Calculated properties

We ran HSE06 hybrid DFT on Ba2SiSe4 in P21/m, No. 11 and found that its calculated band gap is 3.29 eV.
We ran HSE06 hybrid DFT on La2CI2 in R-3m, No. 166 and found that its calculated band gap is 0.95 eV.